| crystal | symmetry | case | theory | remark | result |
|---|---|---|---|---|---|
| rock-salt MgSe | Fm-3m | Au substituting for Mg, 1 in 16 | r2SCAN | - | substitution energy E_sub 4.26 eV |
| HoSF | P4/nmm | - | r2SCAN | - | magnetic moment 1.33 μB/atom |
| Y2LuScO6 | P-6m2 | - | DD-RSH-CAM | - | calculated largest E_g near the Fermi energy 6.574 eV; calculated highest occupied to lowest unoccupied eigenvalue gap 6.574 eV |
| KEuPdO3 | C2/m | - | HSE06 | - | magnetic moment 1.00 μB/atom |
| Pd2ZnIn | P4/mmm | - | r2SCAN | - | a 3.067 Å; c lattice constant 6.669 Å |
| NaBaIrH6 | F-43m | cadmium-on-iridium substitution (CdIr), substitution level 1/4 | AM05 | - | net spin magnetization integrated over the cell 1 μ_B; max. atomic spin moment m_s 0.093 μ_B |
| (1 1 0)-oriented MgPd5Al4 surface | P4/mmm | 8.6 Å thick | HSE06 | - | calculated band-gap energy 0.00 eV |
| Ba2Au4AgGa3 | P-4m2 | - | r2SCAN | - | DOS within ~0.4 eV of E_F 0.476 states/eV per atom |
| ZrTi4Co | P4/mmm | hafnium-on-zirconium substitution (HfZr), substitution level 1/4 | PBEsol | - | DOS within ~0.4 eV of E_F 1.166 states/eV per atom; spin polarisation of the electronic states near the Fermi level -0.44 %; net spin magnetization integrated over the cell 0.788 μ_B; max. atomic spin moment m_s 0.320 μ_B |
| (10-10)-oriented Ti2Al surface | P-62m | 17.3 Å thick | HSE06 | - | E_vac − E_F 3.48 eV |
| lapieite (CuNiSbS3) | - | (0 1 0)-oriented surface, 11.1 Å thick | LDA | doubtful: it includes the strain energy of another functional's geometry | surface energy σ 0.84 J m⁻² |
| LiLa2O3H | Immm | (010) surface, 9.3 Å film | r2SCAN | - | surface energy σ 1.10 J m⁻² |
| (0 0 1)-oriented VAu8 surface | I4/mmm | 8.0 Å thick | HSE12s | not the ground state | E_vac − E_F 4.55 eV |
| Rh2Al5 | P6_3/mmc | palladium-on-aluminum substitution (PdAl) (next to 8 Al and 4 Rh), substitution level 1/20 | OFR2 | - | DOS within ~0.4 eV of E_F 0.312 states/eV per atom |
| Ru2PtNiAl4 | P4mm | (110) surface, 8.5 Å film | HSE06 | - | E_vac − E_F 4.90 eV |
| CdInSbSe | R3m | (11-20) surface, 13.4 Å film | HSEsol | - | VBM depth below vacuum 5.33 eV |
| Hf3CoGe2 | Pnma | - | r2SCAN | - | a 10.57 Å; b-axis lattice constant 3.855 Å; c lattice constant 10.42 Å; theoretical density 11.57 g/cm3; ⟨d_NN⟩ 2.506 Å; minimum nearest-neighbour distance 2.362 Å |
| (1 0 0)-oriented IrRhCo2 surface | I-4m2 | 3.6 Å thick | HSEsol | - | DOS within ~0.2 eV of E_F 0.446 states/eV per atom; spin polarisation of the electronic states near the Fermi level -50.22 %; max. atomic spin moment m_s 2.277 μ_B |
| Sc3Cu | Pnma | (100) surface, 9.2 Å film | HSE06 | - | E_vac − E_F 2.71 eV |
| (1 1 0)-oriented CaYPt2 surface | Fm-3m | 12.1 Å thick | PBEsol | - | E_vac − E_F 3.10 eV |
| ordered Al0.5In0.25Ga0.25P0.75Sb0.25 | Amm2 | - | SevenNet-0 (machine-learned potential) | - | longitudinal acoustic velocity (polycrystalline average) 4.979 km/s; transverse elastic wave velocity in the polycrystal 2.535 km/s; Debye temperature (elastic) 293.0 K |
| Ba4SrZn5 | P4/mmm | (110) surface, 11.2 Å film | r2SCAN | - | surface energy σ 0.48 J m⁻² |
| (1 1 0)-oriented RbHgF2Br surface | P2_1/m | 11.7 Å thick | PBEsol | - | VBM depth below vacuum 6.80 eV |
| ordered MoSe1.5Te0.5 | - | arsenic-on-selenium substitution (AsSe) (site 2 of 3) in a sheet, substitution level 1/18 | HSE06 | - | calculated largest E_g near the Fermi energy 1.583 eV; calculated highest occupied to lowest unoccupied eigenvalue gap 0.000 eV |